When SnV4O12 (C2) is calculated with r²SCAN, the energy spacing of the two uppermost valence bands is 0.03 eV. We ran r²SCAN on Y2Nb3Ge4 (Pnma) and found that its atomic volume is 18.9 Å3/atom. We ran r²SCAN+rVV10 on KBiP2S7 (P21/c) and found that its stiffness coefficient c44 is 15.7 GPa, its stiffness coefficient c55 is 14.1 GPa, its stiffness coefficient c66 is 7.9 GPa, its stiffness coefficient c15 is -2.7 GPa, its stiffness coefficient c25 is 3.6 GPa and its stiffness coefficient c35 is 2.8 GPa. When Ni8Sn (I4/mmm) is calculated with r²SCAN, the reflectivity at 450 nm is 59 %, the reflectivity at 550 nm is 64 %, the reflectivity at 633 nm is 67 % and the reflectivity at 650 nm is 68 %.